Calculated properties

rhombohedral potassium bismuth uranium sulfide K3Bi3US8 (space group R-3m); r²SCAN+rVV10; abs(m_spin) on U (SOC): 1.78 μB
cubic intermetallic Zn7In (space group Fm-3m); r2SCAN; spectral reflectance R(λ) at 450 nm: 78 %; spectral reflectance R(λ) at 550 nm: 83 %; spectral reflectance R(λ) at 633 nm: 96 %; spectral reflectance R(λ) at 650 nm: 96 %
TiMo (space group Pmmn); r2SCAN; ΔH_f: -0.09 eV/atom
La2Co2Ni (space group C2/m); r2SCAN; La 5d electron count per atom (filled states): 2.5; mean energy of the filled lanthanum 5d states measured from the Fermi level: -2.17 eV; La 4f electron count per atom (filled states): 0.2; mean energy of the filled lanthanum 4f states measured from the Fermi level: -1.58 eV; Co 3d electron count per atom (filled states): 7.8; mean energy of the filled cobalt 3d states measured from the Fermi level: -2.16 eV
monoclinic lithium vanadium fluoride LiVF4 (space group P21/c); r²SCAN+U; ΔH_f: -3.21 eV/atom
cubic manganese gallium sulfide Mn5GaS8 (space group F-43m); r²SCAN + spin-orbit coupling; spin magnetization μ₀M: 0.53 T
orthorhombic rubidium rhodium neptunium sulfide RbRhNp2S4 (space group Cmcm); r2SCAN; Rb 4p electron count per atom (filled states): 6.0; mean energy of the filled rubidium 4p states measured from the Fermi level: -11.38 eV; Rh 4d electron count per atom (filled states): 8.2; mean energy of the filled rhodium 4d states measured from the Fermi level: -2.29 eV; Np 6d electron count per atom (filled states): 2.2; Np 5f electron count per atom (filled states): 4.1
WNi3 (space group Pmmn); r2SCAN; W 5d electron count per atom (filled states): 5.1; mean energy of the filled tungsten 5d states measured from the Fermi level: -3.65 eV; Ni 3d electron count per atom (filled states): 8.8; mean energy of the filled nickel 3d states measured from the Fermi level: -2.48 eV
hexagonal praseodymium ruthenium boride PrRu3B2 (space group P6/mmm); r2SCAN; elastic tensor component C11: 376 GPa; elastic tensor component C12: 171 GPa; elastic tensor component C13: 142 GPa; elastic tensor component C33: 383 GPa; elastic tensor component C44: 105 GPa
tetragonal LaPt2SbAs (space group P4/nmm); r2SCAN; unscreened free-electron (Drude) plasma energy: 3.85 eV; unscreened plasma energy (minimum over polarisation directions): 2.51 eV; ħω of the lowest plasmon: 13.18 eV; absorptance averaged over the solar spectrum in the opaque limit: 46 %; VLT (10 nm film): 27 %; width of the energy range where the principal components of Re ε differ in sign: 0.00 eV
rhombohedral cesium chromium iodide Cs3Cr2I9 (space group R-3c); HSE06; theoretical VBM–CBM gap: 1.88 eV
monoclinic manganese cobalt phosphide Mn3CoP4 (space group Pm); r2SCAN; shear modulus of elasticity: 119 GPa; elastic modulus (E): 270 GPa; Poisson's coefficient ν: 0.14; mass per unit volume: 5.97 g/cm^3; incompressibility K: 121 GPa; universal anisotropy index A^U: 0.25
rhombohedral Sc3Np(BO3)4 (space group R3); r²SCAN+U; nearest-neighbour B–O distance: 1.37 Å; nearest-neighbour Sc–O distance: 2.05 Å; nearest-neighbour Np–O distance: 2.45 Å
tetragonal yttrium cobalt boride YCoB4 (space group I4/mmm); r2SCAN; electric field gradient (EFG) V_zz at cobalt nuclei: -4.42 ×10²¹ V/m²; quadrupole asymmetry parameter for cobalt: 0.57; absolute value of eQV_zz/h at the cobalt nucleus: 44.9 MHz; max. NQR freq. (Co): 9.30 MHz
orthorhombic intermetallic CaNi5Sn3 (space group Cmcm); r2SCAN; Im ε_inter at ħω = 3 eV: 9.4; Im ε_inter at ħω = 5 eV: 7.5
rhombohedral intermetallic Ca2Au15Sn2 (space group R-3m); r2SCAN; real dielectric function ε_1(633 nm): -9.9; dielectric loss factor ε″ at 633 nm wavelength: 14
monoclinic copper palladium bromide CuPdBr4 (space group C2/m); r²SCAN+rVV10 shifted to the HSE06 gap; static refractive index n(0): 2.33; ε_∞: 5.45; real refractive index (589 nm): 2.97; zero-frequency electronic birefringence Δn(0): 0.783; birefringence at 589 nm: 1.478; threshold energy for direct absorption of 1 per micrometer: 2.08 eV
tetragonal yttrium rhodium zinc boride Y2Rh4Zn2B (space group I4/mmm); r2SCAN; electric field gradient (EFG) V_zz at yttrium nuclei: -4.81 ×10²¹ V/m²; quadrupole asymmetry parameter for yttrium: 0.00; electric field gradient (EFG) V_zz at rhodium nuclei: 7.34 ×10²¹ V/m²; quadrupole asymmetry parameter for rhodium: 0.36; electric field gradient (EFG) V_zz at zinc nuclei: 0.27 ×10²¹ V/m²; quadrupole asymmetry parameter for zinc: 0.00
orthorhombic sodium gallium phosphide Na3GaP2 (space group Ibam); r2SCAN; elastic tensor component C44: 10.5 GPa; elastic tensor component C55: 22.1 GPa; elastic tensor component C66: 25.6 GPa
CrNi4Cu (space group P4/mmm); r²SCAN + spin-orbit coupling; magneto-crystalline anisotropy energy density K_MCA: 0.20 MJ/m³; magnetic anisotropy energy (MAE): 0.081 meV per magnetic atom; magnetic anisotropy field H_K: 1.9 T; hardness parameter κ: 1.87; theoretical maximum energy product: 14 kJ/m³; spin magnetization μ₀M: 0.27 T
CuTe (space group P-3m1); r²SCAN+rVV10; spectral reflectance R(λ) at 450 nm: 29 %; spectral reflectance R(λ) at 550 nm: 44 %; spectral reflectance R(λ) at 633 nm: 55 %; spectral reflectance R(λ) at 650 nm: 58 %
triclinic AgSnH2F8 (space group P-1); r²SCAN+rVV10; ΔH_f: -1.97 eV/atom
TlCo2PaO6 (space group Cmcm); r²SCAN+U; hull distance: 190 meV atom⁻¹; mass per unit volume: 6.17 g/cm^3; energy of formation including the spin-orbit interaction: -1.961 eV/atom
orthorhombic lanthanum nickel germanide La3NiGe2 (space group Pnma); r2SCAN; log-log slope of magnetic moment versus volume: 1.72; incompressibility K: 53.9 GPa